DFT results

Calculations on α-PbO2-type TiO2 co-doped with 1 Er on Ti sites and 1 F on O sites in 16 formula units (most stable of the configurations tested, unstressed, P1 space group) with r2SCAN+rVV10 (remark: not checked against measurements; the α-PbO2-type cell's phonons weren't tested) yield an average Ti–ligand bond length of 1.939 Å, an ECoN(Ti) of 5.5, an average Er–ligand bond length of 2.162 Å and an ECoN(Er) of 5.8.

Calculations on the anatase polymorph of TiO2 with 1 Sc and 1 P incorporated substitutionally at Ti sites for every 16 formula units (most stable of the configurations tested, unstressed, P1 space group) with r2SCAN+rVV10 (remark: not checked against measurements) yield an average Ti–ligand bond length of 1.937 Å, an ECoN(Ti) of 5.7, an average Sc–ligand bond length of 2.046 Å, an ECoN(Sc) of 4.8, an average P–ligand bond length of 1.555 Å and an ECoN(P) of 4.

Calculations on rutile TiO2 with 1 Gd for Ti and 1 Ta for Ti in 16 formula units (lowest arrangement found, stress-free, space group Cm) with r2SCAN+rVV10 (remark: not checked against measurements; the rutile cell can't hold a distortion that may lower it) yield an average Ti–ligand bond length of 1.955 Å, a minimum Ti bond distance d_min of 1.838 Å, an ECoN(Ti) of 5.8, a greatest distance of any Ti atom from its ideal site of 0.14 Å, an average Gd–ligand bond length of 2.215 Å and a minimum Gd bond distance d_min of 2.170 Å.

With r2SCAN+rVV10, we obtain for a rutile cell of 16 TiO2 formula units in which sulfur replaces 1 of the oxygen atoms (stress-free, space group Fmm2) (remark: not checked against measurements; the rutile cell can't hold a distortion that may lower it) an average Ti–ligand bond length of 1.952 Å, a minimum Ti bond distance d_min of 1.830 Å, an ECoN(Ti) of 5.6, a greatest distance of any Ti atom from its ideal site of 0.35 Å, a greatest distance of any O atom from its ideal site of 0.15 Å and a greatest distance of any S atom from its ideal site of 0.07 Å.

Calculations on the anatase polymorph of TiO2 with 2 Y and 1 Mo incorporated substitutionally at Ti sites for every 16 formula units (most stable of the configurations tested, unstressed, P1 space group) with r2SCAN+rVV10 (remark: not checked against measurements) yield an average Ti–ligand bond length of 1.938 Å, a minimum Ti bond distance d_min of 1.744 Å, an ECoN(Ti) of 5.6, a greatest distance of any Ti atom from its ideal site of 0.28 Å, an average Mo–ligand bond length of 1.871 Å and a minimum Mo bond distance d_min of 1.735 Å.

With r2SCAN+rVV10, we obtain for the anatase polymorph of TiO2 with 3 V and 1 Li incorporated substitutionally at Ti sites for every 16 formula units (most stable of the configurations tested, unstressed, P1 space group) (remark: not checked against measurements) an average Ti–ligand bond length of 1.941 Å, an ECoN(Ti) of 5.8, an average V–ligand bond length of 1.785 Å, an ECoN(V) of 4.4, an average Li–ligand bond length of 2.037 Å and an ECoN(Li) of 5.3.